DFT results

In2Ga2PSb3 in R-3m by r²SCAN => mean atomic volume 24.0 Å³ per atom